DFT results

the gas-phase dissociative electron attachment e⁻ + HfF3Cl → HfF2Cl⁻ + F was studied in B2GP-PLYP-D3(BJ)//ωB97X-D3(BJ) (remark: not checked against measurements), where its thermochemical threshold energy at 0 K equals 5.62 eV.
An O atom (bonded to C and Si, and to Ga of the surface) of intact adsorbed Si(OEt)4 on a-InGaZnO₄ (6.9 OH/nm²) (adsorption density 0.86 nm⁻²) was studied in r2SCAN ΔSCF on r2SCAN+rVV10 geometries (remark: not checked against measurements; one small patch, and a learned potential made the glass; the surface is metastable, as it has a lower form; partly dissociated, with a bond stretched by over 18%; a bond of the surface opens), where its core-level O 1s binding-energy shift (relative to O bonded to C and Si in gaseous Si(OEt)4) equals -1.03 eV, its initial-state part of the O 1s shift (relative to O bonded to C and Si in gaseous Si(OEt)4) equals 0.43 eV and its final-state (screening) part of the O 1s shift (relative to O bonded to C and Si in gaseous Si(OEt)4) equals -1.46 eV.
Within optB88-vdW//rev-vdW-DF2, the reaction Ti(N(CH3)2)2(C2H5)Cl* + H* → Ti(N(CH3)2)2Cl* + C2H6* on Al-terminated γ-TiAl(110) (remark: this method puts whole depositions too far uphill) is found to have a reaction energy (each species adsorbed separately) of -0.25 eV.
the gas-phase ion-pair formation e⁻ + RhMeCl → RhCl⁻ + CH3⁺ + e⁻ was studied in CCSD(T)//ωB97X-D3(BJ) (remark: not checked against measurements), where its thermochemical threshold energy at 0 K equals 10.44 eV.
An O atom (bonded to 3 Ga; 3.43 Å from the defect) at an O vacancy (charge 0; the missing O was bonded to 1 In and 3 Ga; nearest metals In at 1.8 Å, Ga at 2.0 Å, Ga at 2.3 Å, Ga at 2.3 Å and Zn at 3.5 Å) in amorphous multicomponent oxide with In, Ga and Zn cations in a mole ratio of 2:3:1 was studied in HSE06 on r2SCAN geometries (remark: such values missed their lab check; a learned potential made the glass), where its quadrupole coupling C_Q of ¹⁷O equals 5.57 MHz.
Within PBE0-D3(BJ)/SMD//B3LYP-D4, the aqueous cleavage of the Si-N bond of SiH2(NH2)-NHSiH3 (a cluster model of hydrogen-rich nitride or polysilazane) by HF2⁻ (3 further explicit waters, etchant at 1 mol/L, associative path) (remark: this method missed its lab check; probably overstates the barrier, as another protonated group would leave first; ωB97M-V's Si-N barriers are far below those from measured etch rates) is found to have a Gibbs energy barrier at 25 °C (largest rise from the reactants or any minimum reached first) of 47.4 kJ/mol and a log10 of the Eyring rate per bond in s⁻¹ (25 °C, 1 mol/L of etchant) of 4.5.
Within r2SCAN+rVV10//rev-vdW-DF2, the reaction Ru(CH2CHCH2)2(cod)(g) + 3 CH3CH2OH(g) → Ru(s) + 14/3 CH3CHCH2(g) + 3 CH3CHO(g) (cod: 1,5-cyclooctadiene) (remark: this method missed its lab check, putting depositions too far uphill) is found to have an electronic reaction energy of 1.63 eV, a reaction free energy with each gas at 1 bar (200 °C) of -2.60 eV, a reaction free energy with each gas at 1 bar (300 °C) of -3.38 eV and a reaction free energy with each gas at 1 bar (400 °C) of -4.16 eV.
Within PBEsol, randomly distributed substitutional O on N sites in Ta₂N in P-3m1 (18% of N sites, equivalent to 6.1 per 100 total lattice sites) (remark: a cell changed shape, which a film might not allow) is found to have a density of states at the Fermi level of 0.49 states/(eV atom).
Within HSE06 on r2SCAN geometries, an In atom (bonded to 5 O; 2.80 Å from the defect) at interstitial H (charge -1; as a hydroxyl; nearest metals Zn at 2.4 Å, Ga at 2.5 Å, In at 2.6 Å, In at 2.7 Å and In at 2.8 Å) in amorphous multicomponent oxide with In, Ga and Zn cations in a mole ratio of 5:1:3 (remark: such values missed their lab check, which had only other elements; a learned potential made the glass; metals trap two of the electrons, and in HSE06 such forms are almost never as stable as charge +1; the sign means little, as η is near 1) is found to have a quadrupole coupling C_Q of ¹¹⁵In of 40 MHz.
Within scalar-relativistic r2SCAN, an isolated pair of neutral Co and Br atoms (lowest electronic state found, positive if the Br end is positive) is found to have a dipole moment (1.2 Å apart) of -0.90 D, a dipole moment (1.3 Å apart) of -1.27 D, a dipole moment (1.4 Å apart) of -1.55 D, a dipole moment (1.5 Å apart) of -1.82 D, a dipole moment (1.6 Å apart) of -2.39 D and a dipole moment (1.8 Å apart) of -2.98 D.
wurtzite Al0.75Sc0.25N with Zn on 4.17% of the cation sites and Si on 4.17% of the cation sites (stress-free, one quasi-random Al32Sc12Si2Zn2N48 cell) was studied in r2SCAN, where its static permittivity perpendicular to c (at fixed strain) equals 9.29 and its static permittivity along c (at fixed strain) equals 12.24.
gaseous PH(SiH3) (name: hydrido(silyl)phosphorus) was studied in CCSD(T)//ωB97X-D3(BJ) (remark: not checked against measurements), where its vertical ionization energy equals 9.39 eV, its adiabatic ionization energy (the cation is rearranged) equals 7.73 eV, its vertical electron affinity equals 1.69 eV, its adiabatic electron affinity equals 1.86 eV and its anion vertical detachment energy equals 2.00 eV.